| Crystal | Symmetry | Case | Method | Remark | Fermi contact term for ⁶⁹Ga [MHz] | Dipolar hyperfine coupling T(⁶⁹Ga) (A∥ = A_iso + 2T) [MHz] |
|---|---|---|---|---|---|---|
| Ga1 N1 | - | pair made of Mn incorporated on the Ga sublattice and In incorporated on the Ga sublattice, charge 0, spin 2, about Cs symmetry, nucleus: Ga with 4 N at 1.94 Å, 3.26 Å from the atom with the most spin, mean of 2 alike | PBEsol on HSE06 geometries | the isotropic part lacks core polarization | 14.4 | 0.82 |
| beta-Ga2O3 | C2/m | pair made of Li incorporated on the Ga sublattice and F incorporated on the O sublattice, charge 0, spin 1/2, on the Ga site with 4 O at a mean 1.84 Å and the O site with 3 Ga at a mean 1.91 Å, about C1 symmetry, nucleus: Ga with 6 O at 1.92 to 2.08 Å, 2.02 Å from the atom with the most spin | DD-PBE0 on HSE06 geometries | the isotropic part lacks core polarization | -54.7 | -0.44 |